We ran rev-vdW-DF2 on the band of the bend of H bonded to Ge and Si (the higher in wavenumber of 2 such; one mode per cell) at the reacting site after the step H* + H* → H2(g) (with both atoms from the first of two neighbouring top atoms that aren't dimerised (SiH-H and GeH-H); each site atom also has an outer H) on H-covered Si(001)-2×1 (2.4 nm² cell) (remark: the product may have lower forms) and found that its harmonic frequency ω is 695 1/cm.

We ran DFT-PBEsol on the band of the Si-O stretch of OH bonded to Si (mixed with the motion of the slab's own bonds; one mode per cell) at the reacting site before the step O-SiH3* + H2O → O-SiH2(OH)* + H2 (earlier: SiH3(NiPr2) binds at O-H and loses NiPr2 as HNiPr2) on α-cristobalite SiO2(101) with a single-silanol density of 4.9 nm⁻² (1.6 nm² cell) (remark: such values missed their lab check in r2SCAN+rVV10) and found that its harmonic frequency ω is 928 1/cm.